Calculated properties

According to DFT (r2SCAN), tetragonal YScAs (I4/mmm, No. 139) has a log moment slope with log volume of 1.83 and a hydrostatic bulk modulus of 79.4 GPa.

According to DFT (r2SCAN), orthorhombic CaY₂Pd (Cmcm, No. 63) has a log moment slope with log volume of 0.39 and a hydrostatic bulk modulus of 38.7 GPa.

At the DFT (r2SCAN) level, triclinic K₂Cu₃Ge₅O₁₄ (P1̄, No. 2) shows a log moment slope with log volume of 0.00 and a hydrostatic bulk modulus of 54.3 GPa.

According to DFT (r2SCAN), tetragonal Fe₅Pt₄ (I4/mmm, No. 139) has a log moment slope with log volume of 0.39 and a hydrostatic bulk modulus of 207 GPa.

According to r2SCAN+rVV10, monoclinic In(O₂)F₄ (C2/m, No. 12) has a log moment slope with log volume of 0.49 and a hydrostatic bulk modulus of 72.8 GPa.

According to DFT (r2SCAN), orthorhombic CrNi₅ (Cmmm, No. 65) has a log moment slope with log volume of 1.99 and a hydrostatic bulk modulus of 195 GPa.

At the DFT (r2SCAN) level, monoclinic GaRh₃O₆ (P2/m, No. 10) shows a log moment slope with log volume of 2.57 and a hydrostatic bulk modulus of 226 GPa.

According to DFT (r2SCAN), orthorhombic LaFeZr₂N₄ (Cmcm, No. 63) has a log moment slope with log volume of 0.89 and a hydrostatic bulk modulus of 196 GPa.

According to DFT (r2SCAN), tetragonal ScNbGe (P4/nmm, No. 129) has a log moment slope with log volume of 0.68 and a hydrostatic bulk modulus of 120 GPa.

At the DFT (r2SCAN) level, cubic Ti₄N (Pm3̄m, No. 221) shows a log moment slope with log volume of 4.22 and a hydrostatic bulk modulus of 164 GPa.

According to DFT (r2SCAN), tetragonal MnCoGa₂ (P4/mmm, No. 123) has a log moment slope with log volume of 0.79 and a hydrostatic bulk modulus of 128 GPa.

At the DFT (r2SCAN) level, tetragonal ordered Zr₀.₇₅Ti₀.₂₅Zn (P4/mmm, No. 123) shows a log moment slope with log volume of 15.8 and a hydrostatic bulk modulus of 113 GPa.

At the DFT (r2SCAN) level, CrNi4Zn3 (P4/mmm) shows a log moment slope with log volume of 1.48 and a hydrostatic bulk modulus of 164 GPa.

According to DFT (r2SCAN), Ni2In-type dicobalt germanide has a log moment slope with log volume of 3.26 and a hydrostatic bulk modulus of 177 GPa.

At the DFT (r2SCAN) level, rhombohedral Fe₄Co₃ (R3̄m, No. 166) shows a log moment slope with log volume of 0.41 and a hydrostatic bulk modulus of 198 GPa.

At the DFT (r2SCAN) level, cubic AgZnCr₄Se₈ (F4̄3m, No. 216) shows a log moment slope with log volume of 0.55 and a hydrostatic bulk modulus of 74.7 GPa.